According to MACE-MPA-0 (machine-learned potential), NiCu₃As₂ (P4̄m2) has a second-order elastic constant C44 of 8.23 GPa.

According to PW91, CoZnO₂ (P3m1) (remark: not the ground state; doubtful: the average over energy may be far from the value at the Fermi level itself, and can even change the other way) has a near-Fermi-level density of states (DOS, window half-width ≈ 0.2 eV) of 0.406 states/eV per atom.